{"compound": "a-InGaZnO4 at a low density of 4.75 g/cm³", "system": "O atom (of those within 4 Å) whose 1s level changes most at an O vacancy (charge 0)", "method": "LAK ΔSCF on r²SCAN geometries", "remark": "not checked against measurements; a learned potential made the glass; some sites aren't minima in HSE06; some sites include a lasting rearrangement of the glass", "average O 1s chemical shift for oxygen bonded to 1 In, 1 Ga and 1 Zn (6 sites, relative to the mean oxygen binding energy in the defect-free film) [eV]": -0.32}
{"compound": "amorphous SiO2 surface at a coverage of 4.1 OH per nm²", "system": "O atom (in a molecule with no bond to the surface; bonded to C and Si; one of 2 alike) of intact adsorbed (3-aminopropyl)triethoxysilane, adsorption density 0.69 nm⁻²", "method": "PBEsol ΔSCF on r²SCAN+rVV10 geometries", "remark": "not checked against measurements; one small patch, and a learned potential made the glass; the surface is metastable, as it has a lower form", "core-level O 1s binding-energy shift (relative to O bonded to C and Si in gaseous APTES) [eV]": 0.42}
{"compound": "W(110) (clean surface)", "system": "O atom (in C2H5O; bonded to C, and to W of the surface) of reacted Si(OEt)4 (split into C6H15O3Si (on W) and C2H5O (on W)), adsorption density 0.88 nm⁻²", "method": "r²SCAN ΔSCF on r²SCAN+rVV10 geometries", "remark": "not checked against measurements; other products may be lower", "core-level O 1s binding-energy shift (relative to O bonded to C and Si in gaseous Si(OEt)4, after adding the adsorbate-free surface's work function) [eV]": -1.60, "initial-state part of the O 1s shift (relative to O bonded to C and Si in gaseous Si(OEt)4, after adding the adsorbate-free surface's work function) [eV]": 1.88, "final-state (screening) part of the O 1s shift (relative to O bonded to C and Si in gaseous Si(OEt)4, after adding the adsorbate-free surface's work function) [eV]": -3.48}
{"compound": "bare (001) surface of monoclinic HfO2", "system": "O atom (bonded to C, and to Hf of the surface; accepting an H bond from O) of intact adsorbed acetylacetone (enol), adsorption density 0.95 nm⁻²", "method": "r²SCAN ΔSCF on r²SCAN+rVV10 geometries", "remark": "not checked against measurements; the surface is metastable, as it has a lower form; at best metastable, as a reacted form is lower; a bond of the surface opens", "chemical shift ΔEb of the O 1s photoelectron line against C-bonded O in acetylacetone vapour [eV]": 0.20, "initial-state part of the O 1s shift (relative to O bonded to C in gaseous Hacac) [eV]": 1.52, "final-state (screening) part of the O 1s shift (relative to O bonded to C in gaseous Hacac) [eV]": -1.32}